DFT results

r2SCAN shifted to the HSE06 gap predicts that tetragonal Rb3TiF7 [P4/mbm] has an ordinary refractive index at 589 nm of 1.50 and a refractive index at 589 nm for light polarized along c of 1.51. r2SCAN shifted to the HSE06 gap with spin–orbit coupling predicts that CdZn4Te5 [P3m1] has an ordinary refractive index at 589 nm of 2.97 and a refractive index at 589 nm for light polarized along c of 3.06. r2SCAN shifted to the HSE06 gap gives CuPdScO4 [Imma] an a-axis refractive index at 589 nm of 2.95, a refractive index at 589 nm for light polarized along b of 2.49 and a refractive index at 589 nm for light polarized along c of 4.36. r2SCAN+rVV10 shifted to the HSE06 gap gives NbOI3 [C2] a refractive index at 589 nm for light polarized along b of 2.89, a refractive index at 46° from [001] at a wavelength of 589 nm of 3.62 and a 589 nm refractive index along an indicatrix axis inclined at 16° to a of 4.34. r2SCAN shifted to the HSE06 gap predicts that rhombohedral BaMg(SeO4)2 [R-3] has an ordinary refractive index at 589 nm of 1.77 and a refractive index at 589 nm for light polarized along c of 1.72. r2SCAN+rVV10 shifted to the HSE06 gap predicts that monoclinic RbCu2Sc3Te6 [C2/m] has a refractive index at 589 nm for light polarized along b of 3.49, a refractive index at 4° from [001] at a wavelength of 589 nm of 3.77 and a refractive index nearly perpendicular to (100) at a wavelength of 589 nm of 4.26. r2SCAN shifted to the HSE06 gap predicts that BaZnPF [P4/nmm] has an ordinary refractive index at 589 nm of 2.91 and a refractive index at 589 nm for light polarized along c of 2.54. r2SCAN shifted to the HSE06 gap gives Ba2V2Te2O11 [P21/m] an a-axis refractive index at 589 nm of 1.98, a refractive index at 589 nm for light polarized along b of 2.03 and a refractive index n for 589 nm light polarised normal to (001) of 2.08. r2SCAN shifted to the HSE06 gap gives orthorhombic Ga2GeO5 [Cmcm] an a-axis refractive index at 589 nm of 1.86, a refractive index at 589 nm for light polarized along b of 1.87 and a refractive index at 589 nm for light polarized along c of 1.88. r2SCAN+rVV10 shifted to the HSE06 gap gives monoclinic Ca6Sb2AsP [P21/c] a refractive index at 10° from [001] at a wavelength of 589 nm of 3.54, a refractive index nearly perpendicular to (100) at a wavelength of 589 nm of 3.56 and a refractive index at 589 nm for light polarized along b of 3.68. r2SCAN+rVV10 shifted to the HSE06 gap gives monoclinic KLu5S8 [C2/m] a refractive index at 13° from [001] at a wavelength of 589 nm of 2.36, a 589 nm refractive index along an indicatrix axis inclined at 27° to a of 2.43 and a refractive index at 589 nm for light polarized along b of 2.47. r2SCAN+rVV10 shifted to the HSE06 gap gives monoclinic SrCuInSe3 [P21/m] a 589 nm refractive index along an indicatrix axis inclined at 23° to a of 2.90, a refractive index at 589 nm for light polarized along b of 2.98 and a refractive index at 37° from [001] at a wavelength of 589 nm of 3.38. r2SCAN+rVV10 shifted to the HSE06 gap predicts that CsMgPdCl6 [C2] has a 589 nm refractive index along an indicatrix axis inclined at 17° to a of 1.84, a refractive index at 19° from [001] at a wavelength of 589 nm of 1.88 and a refractive index at 589 nm for light polarized along b of 1.91. r2SCAN+U+rVV10 shifted to the HSE06 gap gives triclinic KAg2VBr6 [P1] a refractive index at 52° from [001] at a wavelength of 589 nm of 1.95, a 589 nm refractive index along an indicatrix axis inclined at 26° to a of 2.08 and a RI at 589 nm (vibration direction 18° from b) of 2.17. r2SCAN shifted to the HSE06 gap gives LiCrZrS4 [Imma] an a-axis refractive index at 589 nm of 3.16, a refractive index at 589 nm for light polarized along b of 3.31 and a refractive index at 589 nm for light polarized along c of 3.12. r2SCAN+U shifted to the HSE06 gap gives orthorhombic CaFeO(AsO4) [P212121] an a-axis refractive index at 589 nm of 2.07, a refractive index at 589 nm for light polarized along b of 1.89 and a refractive index at 589 nm for light polarized along c of 1.94. r2SCAN+rVV10 shifted to the HSE06 gap predicts that monoclinic C13H15BrO3 [P21] has a refractive index at 589 nm for light polarized along b of 1.72, a 589 nm refractive index along an indicatrix axis inclined at 9° to a of 1.72 and a n(589 nm) nearly ⊥ ab of 1.81. r2SCAN+rVV10 shifted to the HSE06 gap gives monoclinic Tl3Mg2PaSe6 [C2/m] a refractive index at 589 nm for light polarized along b of 3.02, an a-axis refractive index at 589 nm of 3.03 and a refractive index n for 589 nm light polarised normal to (001) of 3.28. r2SCAN+rVV10 shifted to the HSE06 gap gives orthorhombic CdInBr3 [Pnma] an a-axis refractive index at 589 nm of 2.35, a refractive index at 589 nm for light polarized along b of 2.37 and a refractive index at 589 nm for light polarized along c of 2.34. r2SCAN shifted to the HSE06 gap gives rhombohedral PdPtF6 [R-3] an ordinary refractive index at 589 nm of 1.95 and a refractive index at 589 nm for light polarized along c of 2.01. r2SCAN+rVV10 shifted to the HSE06 gap predicts that triclinic C8H6ClNO4 [P-1] has a RI at 589 nm (vibration direction 30° from b) of 1.57, a 589 nm refractive index along an indicatrix axis inclined at 43° to a of 1.91 and a 589 nm refractive index along an indicatrix axis inclined at 47° to a of 2.04. r2SCAN shifted to the HSE06 gap gives orthorhombic Pm(SO4)F [Pnma] an a-axis refractive index at 589 nm of 1.64, a refractive index at 589 nm for light polarized along b of 1.61 and a refractive index at 589 nm for light polarized along c of 1.65. r2SCAN shifted to the HSE06 gap gives orthorhombic Li3AlSb2 [Ibam] an a-axis refractive index at 589 nm of 3.86, a refractive index at 589 nm for light polarized along b of 3.66 and a refractive index at 589 nm for light polarized along c of 4.34. r2SCAN+rVV10 shifted to the HSE06 gap gives monoclinic C3H5BrCuN3S [P21/c] a refractive index at 589 nm for light polarized along b of 1.81, a 589 nm refractive index along an indicatrix axis inclined at 9° to a of 1.85 and a n(589 nm) nearly ⊥ ab of 2.08.